Computed values

V2PtSi2 in No. 71 / PET-OMat-S (machine-learned potential) / B_0 180 GPa
LaTi2Ir2 in I4/mmm / PET-MAD-S 1.6 (machine-learned potential) / B_0 118 GPa
PdCuZn2 in No. 225 / GGA-PBEsol / B_0 151 GPa
La2GaGe in No. 225 / SevenNet-l3i5 (machine-learned potential) (remark: doubtful: the cell is unstable against strain in DFT) / B_0 59 GPa
yttrium oxyorthogermanate in No. 36 / MACE-MPA-0 (machine-learned potential) / B_0 77 GPa
MgZr2Ga in P4/mmm / GGA-PBEsol / B_0 93 GPa
Ge3SeTe2 in No. 156 / PET-OMat-S (machine-learned potential) / B_0 30 GPa
Zr2AlSiGe in No. 44 / PET-OMat-S (machine-learned potential) / B_0 119 GPa
Zr3IrZnNiAl3 in No. 174 / GGA-PBEsol / B_0 144 GPa
Y2Pt3PdAl2 in P3m1 / GGA-PBEsol / B_0 135 GPa
Y4PAsBiSb in No. 10 / GGA-PBEsol / B_0 74 GPa
TaAu2Cu in No. 123 / EAM (force field) (remark: doubtful: it relaxed to a cell whose proportions differ from the given one's by over 8%) / B_0 123 GPa
MoWSi2C4 in No. 156 / PET-OMAD-S (machine-learned potential) / B_0 227 GPa
BaAuGa2Al in No. 119 / PET-MAD-S 1.6 (machine-learned potential) / B_0 58 GPa
Hf3NbN4 in No. 139 / GGA-PBEsol / B_0 294 GPa
TaRh2Ni in No. 123 / HSE / B_0 274 GPa